{"compound": "HfSr2S4", "space_group": "Pbca", "system": "no spin", "method": "r²SCAN+rVV10", "formation energy [eV per atom]": -2.17}
{"compound": "ordered Cd0.2Zn0.8S", "space_group": "R3m", "method": "r²SCAN+rVV10", "formation energy [eV per atom]": -0.92}
{"compound": "PbZnLa", "space_group": "P6_3/mmc", "method": "r2SCAN meta-GGA", "magnetic moment [μB per atom]": 0.00}
{"compound": "Al7Ta16AsO48", "space_group": "Fmmm", "method": "r2SCAN meta-GGA", "magnetic moment [μB per atom]": 0.00}
{"compound": "Hf3Zr2Si4", "space_group": "P41212", "system": "(211) surface", "method": "r2SCAN meta-GGA", "surface energy [J/m²]": 2.14}
{"compound": "Hf3ScO", "space_group": "Pm-3m", "method": "r2SCAN meta-GGA", "calculated band gap [eV]": 0.00}
{"compound": "CdAg2SiTe4", "space_group": "I-4", "method": "HSE06 with spin-orbit coupling", "calculated band gap [eV]": 1.22}
{"compound": "(1 0 1) PbTl4Te3 surface", "space_group": "I4/mcm", "method": "r²SCAN+rVV10", "surface energy [J/m²]": 0.36}
{"compound": "SrCaCrNbO6", "space_group": "Pc", "system": "(11-3) surface", "method": "DFT (PBEsol)", "surface energy [J/m²]": 1.38}
{"compound": "Li15Ge4", "space_group": "I-43d", "method": "r2SCAN meta-GGA", "formation energy [eV per atom]": -0.36}
{"compound": "TbScGe", "space_group": "I4/mmm", "method": "r2SCAN meta-GGA", "volume [Å³ per atom]": 23.3}
{"compound": "ordered In0.5Al0.5N", "space_group": "Pna2_1", "method": "r2SCAN meta-GGA", "density [g/cm³]": 5.54, "energy above competing phases [meV/atom]": 14, "cohesive energy [eV/atom]": 4.74}
{"compound": "Fe5B2", "space_group": "Cmmm", "system": "Co interstitial", "method": "r2SCAN meta-GGA", "change of the cell's net moment with one Co atom added [μB]": 1.14}
{"compound": "spinel zinc indate", "space_group": "Fd-3m", "method": "derived from HSE06, and from the study of doping limits (r²SCAN, against HSE06's band edges)", "span between the two doping limits [eV]": 1.81}
{"compound": "NbSn8Hf7F48", "space_group": "I4/mmm", "method": "r²SCAN0", "formation energy [eV per atom]": -3.39}
{"compound": "NbLaGe3", "space_group": "P6_3/mmc", "method": "r²SCAN+rVV10", "shear modulus [GPa]": 70, "Young's modulus [GPa]": 174}
{"compound": "In2Rh3Hf2", "space_group": "R-3m", "system": "neutral In vacancy, In-rich", "method": "r2SCAN meta-GGA", "formation energy [eV]": 2.10}
{"compound": "(2 0 -1) Zn3CuSr3 surface", "space_group": "C2/m", "method": "r2SCAN meta-GGA", "surface energy [J/m²]": 0.38}
{"compound": "(2 0 1) pyrite-type zinc diselenide surface", "method": "r²SCAN+rVV10", "surface energy [J/m²]": 0.54}
{"compound": "BiAgCl4", "space_group": "C2/c", "method": "r2SCAN meta-GGA", "magnetic moment [μB per atom]": 0.00}
{"compound": "In4BaTe7", "space_group": "Pmn2_1", "method": "r²SCAN+rVV10", "formation energy [eV per atom]": -0.69}
{"compound": "AuErGe", "space_group": "P6_3mc", "method": "r2SCAN meta-GGA", "density [g/cm³]": 11.91, "energy above competing phases [meV/atom]": -96, "states at Fermi level [per eV per atom]": 0.10}
{"compound": "Ba2SrUO6", "space_group": "Fm-3m", "method": "a search for surface states (r²SCAN)", "remark": "a learned potential puts a cut that couldn't be used 0.10 J/m² lower; the crystal distorts in a learned potential", "calculated reach of empty surface states into the gap [eV]": 0.02, "calculated reach of filled surface states into the gap [eV]": 0.78, "calculated part of the gap that surface states fill [eV]": 0.80}
{"compound": "zirconium dioxide", "space_group": "Pca2_1", "system": "substitutional N on the O site", "method": "r²SCAN, against HSE06's band edges", "defect's classical barrier to capture [eV]": 1.25, "peak energy of the acceptor's emission [eV]": 2.26}